crystal & case & method & remark & transition level below conduction band (0/-1) [eV] & transition level below conduction band (-1/-2) [eV] & transition level above valence band (0/-1) [eV] & transition level above valence band (-1/-2) [eV] \\
\hline
interstitial O in amorphous In-Ga-Zn oxide (In:Ga:Zn = 2:1:2) & at a site where it rests at charge 0 as a peroxide ion, with O bonded to Zn at 2.10 Å, In at 2.20 Å, In at 2.23 Å, and O bonded to In at 2.30 Å, In at 2.41 Å, In at 2.44 Å & HISS & a learned potential made the glass; not checked against measurements, and a related check on crystals missed; a single hole may be bound too weakly; one site in one model & 0.60 & 2.09 & 2.69 & 1.21 \\